{"compound": "SiGe", "space_group": "#216", "system": "knocked-on germanium atom, E_PKA = 13.1 eV, single run, coordination 4 Si, 144-atom box, 0 K, recoil angle ≈3° to [111] and 68° to a PKA-to-neighbor bond vector, impact parameter b = 2.1 Å for Si 4.1 Å ahead", "method": "r²SCAN molecular dynamics", "kinetic energy of the primary knock-on atom at 60.86 fs [eV]": 3.71, "kinetic energy of the primary knock-on atom at 89.85 fs [eV]": 2.00, "kinetic energy of the primary knock-on atom at 134.48 fs [eV]": 1.82, "kinetic energy of the primary knock-on atom at 199.07 fs [eV]": 0.01, "kinetic energy of the primary knock-on atom at 298.43 fs [eV]": 0.00, "kinetic energy of the primary knock-on atom at 442.51 fs [eV]": 0.01}
{"compound": "AlN", "space_group": "#186", "system": "knocked-on nitrogen atom, wurtzite lattice, 4 Al nearest neighbours, simulation cell of 192 atoms at 0 K, initial velocity at roughly 3° to [000-1] and 3° to the direction towards a bonded neighbour, along a line passing 0.1 Å from the Al atom 1.9 Å in front, a single 117 eV recoil event", "method": "r²SCAN molecular dynamics", "kinetic energy of the primary knock-on atom at 25.8 fs [eV]": 9.10, "kinetic energy of the primary knock-on atom at 38.68 fs [eV]": 2.31, "kinetic energy of the primary knock-on atom at 58.77 fs [eV]": 1.13, "kinetic energy of the primary knock-on atom at 88.09 fs [eV]": 1.21, "kinetic energy of the primary knock-on atom at 130.71 fs [eV]": 0.60, "kinetic energy of the primary knock-on atom at 196.79 fs [eV]": 0.50}
{"compound": "SiC", "space_group": "#216", "system": "knocked-on carbon atom, PKA coordinated by 4 Si, 184-atom supercell, 0 K, recoil direction [0.32 -0.48 1], 26° from the direction to a bonded neighbor, impact parameter 0.8 Å with the Si atom 1.7 Å ahead, single trajectory, PKA energy 39.1 eV", "method": "r²SCAN molecular dynamics", "kinetic energy of the primary knock-on atom at 24.53 fs [eV]": 8.08, "kinetic energy of the primary knock-on atom at 36.09 fs [eV]": 4.32, "kinetic energy of the primary knock-on atom at 53.63 fs [eV]": 1.09, "kinetic energy of the primary knock-on atom at 81.19 fs [eV]": 1.04, "kinetic energy of the primary knock-on atom at 121.27 fs [eV]": 1.29, "kinetic energy of the primary knock-on atom at 182.28 fs [eV]": 0.18}
{"compound": "Si", "space_group": "#227", "system": "knocked-on silicon atom, PKA coordinated by 4 Si, 144-atom supercell, 0 K, recoil direction [-0.04 -0.73 1], 35° from the direction to a bonded neighbor, impact parameter 0.6 Å with the Si atom 3.8 Å ahead, single trajectory, PKA energy 27.1 eV", "method": "r²SCAN molecular dynamics", "kinetic energy of the primary knock-on atom at 37.71 fs [eV]": 3.77, "kinetic energy of the primary knock-on atom at 54.8 fs [eV]": 2.04, "kinetic energy of the primary knock-on atom at 84.35 fs [eV]": 1.07}
{"compound": "Al₂O₃", "system": "knocked-on aluminum atom, corundum phase, site bonded to 6 oxygen atoms, 190-atom box at 0 K, one simulation with 88.7 eV transferred to the atom, knock-on in the [1 -0.1 -0.9 0.02] direction, 42° from head-on with a bonded neighbor, initial line of flight missing the aluminum atom 2.8 Å ahead by 0.5 Å", "method": "r²SCAN molecular dynamics", "kinetic energy of the primary knock-on atom at 35.67 fs [eV]": 0.38, "kinetic energy of the primary knock-on atom at 53.36 fs [eV]": 0.56, "kinetic energy of the primary knock-on atom at 80.46 fs [eV]": 0.19, "kinetic energy of the primary knock-on atom at 120.91 fs [eV]": 0.52, "kinetic energy of the primary knock-on atom at 181.57 fs [eV]": 0.72, "kinetic energy of the primary knock-on atom at 272.38 fs [eV]": 0.07}
{"compound": "MgO", "space_group": "Fm-3m", "system": "recoiling O atom, bonded to 6 Mg, 184-atom cell at 0 K, kicked along [0.2 -0.44 1], 26° from pointing at a bonded neighbour, on a line that passes 0.8 Å from the Mg atom 4.6 Å ahead, one trajectory after a recoil of 42.8 eV", "method": "r²SCAN molecular dynamics", "kinetic energy of the primary knock-on atom at 2.48 fs [eV]": 40.26, "kinetic energy of the primary knock-on atom at 3.98 fs [eV]": 34.29, "kinetic energy of the primary knock-on atom at 5.54 fs [eV]": 24.64, "kinetic energy of the primary knock-on atom at 8.63 fs [eV]": 18.59, "kinetic energy of the primary knock-on atom at 12.36 fs [eV]": 16.75, "kinetic energy of the primary knock-on atom at 18.88 fs [eV]": 7.84}
{"compound": "GaN", "space_group": "P63mc", "system": "recoiling Ga atom, wurtzite structure, bonded to 4 N, 192-atom cell at 0 K, kicked about 3° off the line of one of its bonds, away from that neighbour, 67° from pointing at a bonded neighbour, 72° from the c axis, on a line that passes 1.3 Å from the Ga atom 4.3 Å ahead, one trajectory after a recoil of 24.8 eV", "method": "r²SCAN molecular dynamics", "kinetic energy of the primary knock-on atom at 57.14 fs [eV]": 1.11, "kinetic energy of the primary knock-on atom at 88.72 fs [eV]": 0.23, "kinetic energy of the primary knock-on atom at 130.83 fs [eV]": 0.12, "kinetic energy of the primary knock-on atom at 193.98 fs [eV]": 0.17, "kinetic energy of the primary knock-on atom at 292.22 fs [eV]": 0.18, "kinetic energy of the primary knock-on atom at 436.08 fs [eV]": 0.08}
{"compound": "Si3N4", "system": "recoiling N atom, β-Si3N4 structure, on a threefold axis, bonded to 3 Si, 182-atom cell at 0 K, kicked along [-0.73 0.22 0.51 1], 40° from pointing at a bonded neighbour, on a line that passes 0.4 Å from the Si atom 4.3 Å ahead, one trajectory after a recoil of 15.7 eV", "method": "r²SCAN molecular dynamics", "kinetic energy of the primary knock-on atom at 25.98 fs [eV]": 0.44, "kinetic energy of the primary knock-on atom at 40.13 fs [eV]": 0.74, "kinetic energy of the primary knock-on atom at 59.14 fs [eV]": 0.22, "kinetic energy of the primary knock-on atom at 88.28 fs [eV]": 0.05, "kinetic energy of the primary knock-on atom at 129.88 fs [eV]": 0.26, "kinetic energy of the primary knock-on atom at 196.11 fs [eV]": 0.08}
{"compound": "GaAs", "space_group": "#216", "system": "knocked-on arsenic atom, PKA coordinated by 4 Ga, 144-atom supercell, 0 K, recoil direction [0.17 -1 0.01], 48° from the direction to a bonded neighbor, impact parameter 1.6 Å with the Ga atom 4.4 Å ahead, single trajectory, PKA energy 15.7 eV", "method": "r²SCAN molecular dynamics", "kinetic energy of the primary knock-on atom at 6.57 fs [eV]": 14.75, "kinetic energy of the primary knock-on atom at 8.39 fs [eV]": 14.20, "kinetic energy of the primary knock-on atom at 12.16 fs [eV]": 12.84, "kinetic energy of the primary knock-on atom at 18.21 fs [eV]": 10.64, "kinetic energy of the primary knock-on atom at 27.2 fs [eV]": 8.61, "kinetic energy of the primary knock-on atom at 39.64 fs [eV]": 7.11}
{"compound": "SiO₂", "system": "knocked-on oxygen atom, α-quartz type, PKA coordinated by 2 Si, 180-atom supercell, 0 K, recoil direction [0.1 0.09 -0.19 1], 54° from the direction to a bonded neighbor, impact parameter 1.3 Å with the Si atom 1.0 Å ahead, PKA energy 15.7 eV, single trajectory", "method": "r²SCAN molecular dynamics", "kinetic energy of the primary knock-on atom at 27.39 fs [eV]": 1.13, "kinetic energy of the primary knock-on atom at 41.02 fs [eV]": 0.35, "kinetic energy of the primary knock-on atom at 62.54 fs [eV]": 0.53, "kinetic energy of the primary knock-on atom at 92.5 fs [eV]": 0.24, "kinetic energy of the primary knock-on atom at 141.25 fs [eV]": 0.05, "kinetic energy of the primary knock-on atom at 208.75 fs [eV]": 0.22}